Computed values

HSE06 on r²SCAN+rVV10 geometries gives rock-salt-structured MgO with Mg-site Be substitution (8 in 16 f.u.) (one quasi-random cell, stress-free) (remark: not checked against measurements; the rock-salt cell is probably only metastable; the rock-salt cell is far from its ideal form) a formation energy from 0.5 MgO (rock salt) + 0.5 BeO (wurtzite) of 351.5 meV per formula unit.